Calculations on substitutional Ru on the Fe site (site 3 of 5) in Pt8Co3Fe5 (space group Pm, no. 6) (1/10 substitution) with r2SCAN+rVV10 (remark: doubtful: it includes the strain energy of another functional's geometry) yield an energy of substitution of 0.98 eV.
Calculations on the (1 0 0) surface of Ni4Co4Mn (space group I4/mmm, no. 139) (3.7 Å slab) with HSE12 (remark: doubtful) yield a net magnetic moment μ of 1.78 μB per atom.
With rVV10, we obtain for Pt3TiS3Se5 (space group Cm, no. 8) a mean density of states in a window of roughly ±0.4 eV centred on EF of 0.218 states/eV per atom.
Calculations on a neutral Ar interstitial in antiperovskite Rb3AuO (space group Pm-3m) (40-atom cell, from the pure elements) with GGA-PBEsol yield a ΔEf of 0.70 eV.